Calculated properties

With transition-state theory on ωB97M-V//r2SCAN+rVV10 with a CCSD(T) cluster correction, we obtain for the reaction Cl* + H* → HCl(g) (recombinative desorption) with one atom from each of two neighbouring top atoms that aren't dimerised (SiH-Cl and SiH-H) on otherwise hydrogen-terminated Si(001) 2x1 surface (surface cell area 2.36 nm²) (remark: r2SCAN+rVV10 missed its lab check on barriers; a lower path may exist) a log10 of the rate constant in s⁻¹ at 400 °C of -4.4, a log10 of the rate constant in s⁻¹ at 600 °C of -0.4, a log10 of the rate constant in s⁻¹ at 800 °C of 2.1 and a log10 of the rate constant in s⁻¹ at 1000 °C of 3.8. With transition-state theory on rev-vdW-DF2//r2SCAN+rVV10, we obtain for the reaction O-H* + RuCp2 → O-Ru(C5H5)* + CpH (first ligand exchange) on α-cristobalite SiO₂(101) terminated by 4.9 non-geminal single silanol groups per nm² (surface cell area 1.63 nm²) (remark: r2SCAN+rVV10 missed its lab check on barriers; the products lie above the transition state) a log10 k (s⁻¹) for barrier crossing from the adsorbed state, 100 °C of -9.9, a log10 k (s⁻¹) for barrier crossing from the adsorbed state, 200 °C of -5.1, a log10 k (s⁻¹) for barrier crossing from the adsorbed state, 300 °C of -2.0 and a log10 k (s⁻¹) for barrier crossing from the adsorbed state, 400 °C of 0.1. Calculations on the reaction N-ZrCl3* + NH3 → N-ZrCl2(NH2)* + HCl (co-reactant's ligand exchange; following N-H* + ZrCl4 → N-ZrCl3* + HCl; the grafted Zr is bonded to one N and three NH2 of the surface) on β-Si₃N₄(0001) with mixed NH₂ (6.0 per nm²) and NH (6.0 per nm²) termination (surface cell area 1.50 nm²) with transition-state theory on r2SCAN+rVV10 (remark: this method missed its lab check on barriers; the products lie above the transition state; the saddle may be that of another motion) yield a log10 k (s⁻¹) for barrier crossing from the adsorbed state, 300 °C of 1.5 and a log10 k (s⁻¹) for barrier crossing from the adsorbed state, 400 °C of 3.2. Calculations on the etch step *Rh + *O → RhO(g) (the Rh is an adatom, and takes O from the terrace) on Rh(111) bearing 1.0 terrace O per nm² (surface unit cell of 0.99 nm²) with transition-state theory on RPBE//r2SCAN+rVV10 (remark: not checked against measurements; its electronic state is in doubt; r2SCAN+rVV10's magnetism here may be an artefact; the products lie above the transition state) yield a log10 of the rate constant for crossing the barrier (in s⁻¹) at 25 °C of 7.0, a log10 of the rate constant for crossing the barrier (in s⁻¹) at 250 °C of 9.5 and a log10 of the rate constant for crossing the barrier (in s⁻¹) at 600 °C of 10.9. Calculations on the reaction SiH2* → SiH* + H* (decomposition of an adsorbed fragment; the group's H moves to a surface Ge atom that is bonded to its site) bridging neighbouring atoms of two dimers in one row (Ge and Ge) on otherwise clean Ge(001)-2×1 under −1.5% in-plane strain (surface cell area 2.48 nm²) with transition-state theory on HSE06-D3(BJ)//r2SCAN+rVV10 (remark: r2SCAN+rVV10 missed its lab check on barriers) yield a log10 of the rate constant in s⁻¹ at 300 °C of 3.1, a log10 of the rate constant in s⁻¹ at 400 °C of 4.6 and a log10 of the rate constant in s⁻¹ at 500 °C of 5.7. Calculations on the reaction Si (adatom) + Al (top layer) → Si (top layer) + Al (adatom) (an adatom's exchange into the top layer) on clean (110) face of AlAs (surface cell area 1.36 nm²) with transition-state theory on HSE06-D3(BJ)//r2SCAN+rVV10 (remark: not checked against measurements; a structure isn't fully relaxed) yield a log10 of the rate constant in s⁻¹ at 400 °C of 2.5, a log10 of the rate constant in s⁻¹ at 550 °C of 4.4 and a log10 of the rate constant in s⁻¹ at 700 °C of 5.8. Calculations on the reaction SiH2(g) + H* → SiH3* (insertion in a surface bond) at a surface Si atom at a step's edge on H-terminated 4H-SiC(0001̄) with bilayer steps (surface cell area 2.62 nm²) with transition-state theory on rev-vdW-DF2//r2SCAN+rVV10 (remark: not checked against measurements) yield a log10 k (s⁻¹) for barrier crossing from the adsorbed state, 1100 °C of 11.8, a log10 k (s⁻¹) for barrier crossing from the adsorbed state, 1350 °C of 11.9 and a log10 k (s⁻¹) for barrier crossing from the adsorbed state, 1600 °C of 12.0. Calculations on the reaction SnH3* + H* → SnH2* + H2(g) (elimination from an adsorbed fragment; the group's H leaves with the other site's H) at neighbouring atoms of two dimers in one row (Ge-SnH3 and Ge-H) on otherwise H-covered Si(001)-2×1 (2.36 nm² cell) with transition-state theory on HSE06-D3(BJ)//r2SCAN+rVV10 (remark: not checked against measurements; a spin crossing wasn't calculated) yield a log10 of the rate constant in s⁻¹ at 400 °C of 0.5, a log10 of the rate constant in s⁻¹ at 600 °C of 3.7, a log10 of the rate constant in s⁻¹ at 800 °C of 5.6 and a log10 of the rate constant in s⁻¹ at 1000 °C of 7.0. Calculations on the etch step *WF3 + *F → WF4(g) (the W is an adatom, and takes F from the terrace) on W(110) bearing 8.0 terrace F per nm² (surface unit cell of 1.13 nm²) with transition-state theory on r2SCAN+rVV10 (remark: not checked against measurements; a higher saddle may lie on the way; the products lie above the transition state) yield a log10 of the rate constant for crossing the barrier (in s⁻¹) at 25 °C of -4.1, a log10 of the rate constant for crossing the barrier (in s⁻¹) at 250 °C of 3.2 and a log10 of the rate constant for crossing the barrier (in s⁻¹) at 600 °C of 7.0. Calculations on the reaction Si2H6(g) → SiH3* + SiH3* (dissociative adsorption) at the two atoms of one dimer (bare Si and bare Si) on otherwise H-covered Si(001)-2×1, with one Sn atom in the nearest like top site that isn't bonded to the site (2.36 nm² cell) with transition-state theory on HSE06-D3(BJ)//r2SCAN+rVV10 (remark: r2SCAN+rVV10 missed its lab check on barriers) yield a log10 k (s⁻¹) for barrier crossing from the adsorbed state, 800 °C of 10.3 and a log10 k (s⁻¹) for barrier crossing from the adsorbed state, 1000 °C of 10.7. Calculations on the reaction C2H5* + H* → C2H6(g) (recombinative desorption) at two bonded surface atoms (Al-C2H5 and N-H) on otherwise clean AlN(10-10) (1.23 nm² cell) with transition-state theory on RPBE//r2SCAN+rVV10 (remark: r2SCAN+rVV10 missed its lab check on barriers) yield a log10 of the rate constant in s⁻¹ at 1100 °C of 7.2, a log10 of the rate constant in s⁻¹ at 1350 °C of 8.2 and a log10 of the rate constant in s⁻¹ at 1600 °C of 8.9. With transition-state theory on r2SCAN+rVV10, we obtain for the ligand transfer F* + SiCl2(CH3)2 → Cl* + SiFCl(CH3)2, which hands Cl to a top Al atom (originally bonded to 4 F and 2 O) on non-crystalline AlOF (surface unit cell of 1.39 nm²) (remark: this method missed its lab check on barriers; a higher saddle may lie on the way; one site of one small amorphous model; the barrier may be largely the molecule's release from another site; the starting site has a lower form) a log10 k (k in s⁻¹) at 150 °C, starting from the adsorbed state of -2.6, a log10 k (k in s⁻¹) at 250 °C, starting from the adsorbed state of 0.3 and a log10 k (k in s⁻¹) at 350 °C, starting from the adsorbed state of 2.2. With transition-state theory on rev-vdW-DF2//r2SCAN+rVV10, we obtain for the reaction O-H* + AlMe2Cl → O-AlMeCl* + CH4 (first ligand exchange) on hydroxylated monoclinic HfO2(-111), with 2.3 terminal OH and 2.3 bridging OH per nm² (1.31 nm² surface cell) (remark: r2SCAN+rVV10 missed its lab check on barriers) a log10 k for the surface reaction of the adsorbed reactant (k in s⁻¹, 100 °C) of 6.3, a log10 k for the surface reaction of the adsorbed reactant (k in s⁻¹, 200 °C) of 7.8, a log10 k for the surface reaction of the adsorbed reactant (k in s⁻¹, 300 °C) of 8.7 and a log10 k for the surface reaction of the adsorbed reactant (k in s⁻¹, 400 °C) of 9.4. With transition-state theory on rev-vdW-DF2//r2SCAN+rVV10, we obtain for the reaction Te (adatom) + Ge (top layer) → Te (top layer) + Ge (adatom) (an adatom's exchange into the top layer) on clean Si(001)-2×1 whose outermost atomic layer is Ge (surface cell area 2.36 nm²) (remark: not checked against measurements; its electronic state is in doubt) a log10 of the rate constant in s⁻¹ at 400 °C of 7.3, a log10 of the rate constant in s⁻¹ at 600 °C of 8.6, a log10 of the rate constant in s⁻¹ at 800 °C of 9.4 and a log10 of the rate constant in s⁻¹ at 1000 °C of 9.9. Calculations on the reaction O-H* + Hf(NMe2)4 → O-Hf(NMe2)3* + HNMe2 (first ligand exchange) on hydroxylated bixbyite In2O3(111), with 3.4 bridging OH per nm² (1.78 nm² cell) with transition-state theory on rev-vdW-DF2//r2SCAN+rVV10 (remark: r2SCAN+rVV10 missed its lab check on barriers; a barrierless path may exist; a lower path may exist; the products lie above the transition state) yield a log10 k (s⁻¹) for barrier crossing from the adsorbed state, 100 °C of 11.9 and a log10 k (s⁻¹) for barrier crossing from the adsorbed state, 200 °C of 12.1. With transition-state theory on rev-vdW-DF2//r2SCAN+rVV10, we obtain for the reaction Ga (adatom) + In (top layer) → Ga (top layer) + In (adatom) (an adatom's exchange into the top layer) on clean (101̄0) face of InN (surface cell area 1.61 nm²) (remark: not checked against measurements) a log10 of the rate constant in s⁻¹ at 400 °C of 3.0, a log10 of the rate constant in s⁻¹ at 550 °C of 4.6 and a log10 of the rate constant in s⁻¹ at 700 °C of 5.7.